Computed values

Crystal & Space group & System & Functional & Remark & Result & experiment \\
\hline
Ru$_2$ZrGe$_2$ & #139 & - & DFT-PBEsol & - & formation energy -0.5 eV per atom & - \\
Al$_2$AgMgSr & #44 & (010) surface, film 6.8 angstroms in thickness & AM05 & - & density of states within about 0.2 eV of the Fermi level 0.671 states/eV per atom & - \\
Pt4Pd5Zn & Pmmm & (110) surface, 6.7 Å film & DFT (r2SCAN) & - & density of states within about 0.2 eV of the Fermi level 1.576 states/eV per atom & - \\
Cu5Zn6 & Immm & (001) surface, 11.3 Å film & hybrid DFT (HSE06) & - & density of states within about 0.2 eV of the Fermi level 0.232 states/eV per atom & - \\
Ti2IrCo2PtAl2 & P-4m2 & neutral Ti-on-Al antisite, 32-atom cell & DFT-PBEsol & - & density of states within about 0.4 eV of the Fermi level 0.685 states/eV per atom; spin polarisation near the Fermi level 11.61 %; net spin moment of the cell 10.08 μB; largest spin moment on one atom 1.178 μB & - \\
Ga$_2$AlCu$_4$BS$_8$ & #5 & - & PET-OMAD-S (machine-learned potential) & - & transverse speed of sound in a polycrystal 3.044 km/s; elastic Debye temperature 394.2 K & - \\
Ga$_2$InBaGe & #5 & (100) surface, film 4.8 angstroms in thickness & DFT-PBEsol & - & mean distance to the nearest neighbour 2.791 Å; distance between the film's outermost nuclei 3.201 Å; shortest distance between two atoms 2.552 Å & - \\
Zn$_3$Cu$_2$Rh$_2$ & #166 & - & DFT (LDA) & - & density of states within about 0.4 eV of the Fermi level 0.498 states/eV per atom & - \\
Zr$_2$Hf & #191 & - & DFT (LDA) & - & density of states within about 0.2 eV of the Fermi level 0.827 states/eV per atom; mean Fermi velocity 3.561 10⁵ m/s & - \\
ZnMg$_3$Ca$_2$ & #166 & indium replacing zinc (In$_{\mathrm{Zn}}$), on 1 of 4 sublattice sites & mBEEF & doubtful: it includes the strain energy of another functional's geometry & substitution energy -0.7 eV & - \\
NaN$_3$ & #166 & carbon replacing nitrogen (C$_{\mathrm{N}}$) (4-fold site), on 1 of 39 sublattice sites & B1WC & - & calculated widest gap near the Fermi level 2.838 eV; calculated gap between filled and empty levels 1.836 eV; net spin moment of the cell 1 μB; largest spin moment on one atom 0.412 μB & - \\
La$_3$P$_2$S & #164 & (11$\bar{2}$0) surface, film 6.3 angstroms in thickness & DFT-PBEsol & - & surface energy 1.3 J/m² & - \\
α-YSF & - & (100) surface, film 9.3 angstroms in thickness & hybrid DFT (HSE06) & - & surface energy 0.8 J/m² & - \\
Al$_2$Sr$_3$Ge$_4$ & #12 & (110) surface, film 7.9 angstroms in thickness & DFT (r2SCAN) & - & surface energy 0.8 J/m² & - \\
LiO$_3$ & #44 & (010) surface, film 12.4 angstroms in thickness & hybrid DFT (HSE06) & - & density of states within about 0.2 eV of the Fermi level 0.136 states/eV per atom & - \\
NiPt$_8$ & #139 & - & SevenNet-0 (machine-learned potential) & - & volume 15 Å³ per atom & - \\
Ru$_3$Zr$_3$Ge$_2$Si & #189 & - & hybrid DFT (HSE06) & - & density of states within about 0.4 eV of the Fermi level 0.334 states/eV per atom & - \\
Sb$_4$STe$_5$ & #8 & - & HSEsol & - & calculated band gap 0.4 eV & - \\
Sn$_5$As$_4$P & #139 & (110) surface, film 11.3 angstroms in thickness & r²SCAN+SOC & - & density of states within about 0.2 eV of the Fermi level 0.370 states/eV per atom & - \\
Y2CoSi2 & C2/m & (010) surface, 6.1 Å film & DFT (r2SCAN) & - & surface energy 1.8 J/m² & - \\
CdBeGe$_2$As$_4$ & #82 & - & DFT (r2SCAN) & - & density 5.230 g/cm³; mean distance to the nearest neighbour 2.375 Å; lattice constant a 5.664 Å; lattice constant c 11.21 Å; mean distance from Cd to its 4 nearest neighbours 2.590 Å; mean distance from Be to its 4 nearest neighbours 2.301 Å & - \\
AgScP$_2$Se$_6$ & #163 & 2D form, 2 monolayers & rVV10 & - & electron affinity 4.2 eV & - \\
W$_3$NbSe$_4$Te$_4$ & #156 & bismuth replacing tungsten (Bi$_{\mathrm{W}}$) (site 2 of 3), on 1 of 9 sublattice sites & DFT (r2SCAN) & - & density of states within about 0.4 eV of the Fermi level 0.356 states/eV per atom & - \\
MnAgNaTe$_2$ & #156 & - & DFT (r2SCAN) & not the ground state & largest spin moment on one atom 4.540 μB & - \\
PtK$_2$ & #225 & (110) surface, film 10.6 angstroms in thickness & DFT (r2SCAN) & - & calculated smallest direct gap 1.453 eV & - \\
GaCdNi$_4$Ti$_2$ & #123 & zinc replacing gallium (Zn$_{\mathrm{Ga}}$), on 1 of 4 sublattice sites & DFT (r2SCAN) & - & density of states within about 0.4 eV of the Fermi level 0.897 states/eV per atom & - \\
Ga$_2$Ag$_2$Ca & #139 & tin replacing gallium (Sn$_{\mathrm{Ga}}$), on 1 of 18 sublattice sites & DFT (r2SCAN) & - & substitution energy 0.1 eV & - \\
USiS & #129 & tantalum replacing uranium (Ta$_{\mathrm{U}}$), on 1 of 8 sublattice sites & DFT (LDA) & - & density of states within about 0.4 eV of the Fermi level 1.551 states/eV per atom; spin polarisation near the Fermi level 44.00 %; net spin moment of the cell 11.3 μB; largest spin moment on one atom 1.609 μB & - \\
Zn$_2$Co$_3$Ge$_2$ & - & (0001) slab, approximately 13 Å thick, indexed in the ordered unit cell, with Cd on the outermost Zn sites & DFT (LDA) & - & density of states within about 0.2 eV of the Fermi level 0.671 states/eV per atom & - \\
C54 TiSi$_2$ & #70 & (110) surface, film 8.2 angstroms in thickness & DFT (LDA) & - & work function 4.2 eV & TiSi2 (Fddd): work function 4 eV \\
Pt$_6$Hf$_4$CdMg$_3$ & #6 & - & DFT (r2SCAN) & - & formation energy -0.9 eV per atom & - \\
L12 PtFe$_3$ & - & niobium replacing platinum (Nb$_{\mathrm{Pt}}$), on 1 of 8 sublattice sites & PET-OMat-S (machine-learned potential) & - & substitution energy 1.1 eV & - \\